Cd2SeTe (R3m), +2% biaxial strain in the (0001) plane; GGA-PBE; strain energy: 5.568 meV atom⁻¹; average in-plane stress (tensile positive): 1.329 GPa
LiNa2SbO4 (P-6m2, no. 187), +0.5% biaxial strain in the (0001) plane; GGA-PBE; strain energy: 0.323 meV atom⁻¹; average in-plane stress (tensile positive): 0.798 GPa
GeSi5N8 (Pm, no. 6), -1.2% biaxial strain in the (010) plane; GGA-PBEsol (remark: doubtful); strain energy: 5.624 meV atom⁻¹
hexagonal-diamond Ge (P63/mmc), +1.2% shear strain between [11-20] and [0001]; GGA-PBE; strain energy: 0.385 meV atom⁻¹; shear stress σs: 0.422 GPa
Ni3Fe2Mn (Pmmm, no. 47), -2.4% biaxial strain in the (100) plane; GGA-PBEsol (remark: doubtful); strain energy: 16.20 meV atom⁻¹
ZnBeSeTe (P3m1, no. 156), +0.75% biaxial strain in the (0001) plane; PET-OMat-S (machine-learned potential); strain energy: 1.000 meV atom⁻¹; average in-plane stress (tensile positive): 0.912 GPa
SnRb4O4 (P-1, no. 2), +2% uniaxial strain along [100]; MACE-MPA-0 (machine-learned potential); strain energy: 0.494 meV atom⁻¹; σ (uniaxial, tension positive): 0.258 GPa
famatinite Cu3SbS4 (I-42m, no. 121), -0.75% biaxial strain in the (001) plane; r²SCAN; strain energy: 0.602 meV atom⁻¹; average in-plane stress (tensile positive): -0.670 GPa
InScN2 (C2/m, no. 12), -0.8% biaxial strain in the (001) plane; PET-MAD-S 1.6 (machine-learned potential); strain energy: 1.847 meV atom⁻¹; average in-plane stress (tensile positive): -3.132 GPa
RuLiN (P6_3mc, no. 186), +2.4% biaxial strain in the (0001) plane, other dimensions held; GGA-PBEsol; strain energy: 20.54 meV atom⁻¹; average in-plane stress (tensile positive): 10.72 GPa
gamma-triphosphorus pentanitride (Imm2, no. 44), +2.4% biaxial strain in the (001) plane; PET-OMat-S (machine-learned potential); strain energy: 18.16 meV atom⁻¹; average in-plane stress (tensile positive): 11.92 GPa
ZrHfSi2O8 (C222, no. 21), +1% uniaxial strain along [100]; PET-OMAD-S (machine-learned potential); strain energy: 0.624 meV atom⁻¹; σ (uniaxial, tension positive): 1.810 GPa